First-principles data

When LaEr3S6 in P2_1/m is calculated with r2SCAN, the highest phonon frequency is 349 cm-1, the highest longitudinal phonon frequency at gamma is 349 cm-1, the mean phonon frequency is 183 cm-1, the Debye temperature of the mean phonon frequency is 352 K, the widest phonon gap is 0 cm-1 and the zero point energy is 34.1 meV/atom.
When Dy4CrGa12 in Im-3m is calculated with r2SCAN, the highest phonon frequency is 243 cm-1, the mean phonon frequency is 132 cm-1, the Debye temperature of the mean phonon frequency is 254 K, the widest phonon gap is 55 cm-1, the zero point energy is 24.6 meV/atom and the isochoric specific heat at 298 K is 0.265 J/(g K).
When BiNiO(AsO4) in P-1 is calculated with r2SCAN+U, the highest phonon frequency is 877 cm-1, the highest longitudinal phonon frequency at gamma is 877 cm-1, the mean phonon frequency is 363 cm-1, the Debye temperature of the mean phonon frequency is 696 K, the widest phonon gap is 156 cm-1 and the zero point energy is 67.5 meV/atom.
We ran r2SCAN+rVV10 on alpha-V2O5 and found that its highest phonon frequency is 1106 cm-1, its highest longitudinal phonon frequency at gamma is 1104 cm-1, its mean phonon frequency is 425 cm-1, its Debye temperature of the mean phonon frequency is 815 K, its widest phonon gap is 35 cm-1 and its zero point energy is 79.0 meV/atom.